Calculated properties

At the transition-state theory on rev-vdW-DF2//r²SCAN+rVV10 (no better than guessing on published processes) level, the initial uptake of Mo(CO)6 after the inhibitor butyl(dimethylamino)dimethylsilane (100 Pa; a full layer wherever it stays) on bare W(110) vs. amorphous Si3N4, NH2 and NH densities 4.3 and 4.3 nm⁻² (at 10 Pa precursor) (remark: this method missed its lab check on sticking probabilities; first steps on ideal surfaces, not a film's selectivity; one patch of a glass that a learned potential made; the slab has a lower form; this approach missed its lab check on selectivity; uptake on W(110) is rough) shows a log10 of the ratio of the uptake rate on W(110) to that on Si3N4 at 150 °C of -10.0, a log10 of the ratio of the uptake rate on W(110) to that on Si3N4 at 250 °C of -8.5 and a log10 of the ratio of the uptake rate on W(110) to that on Si3N4 at 350 °C of -7.4.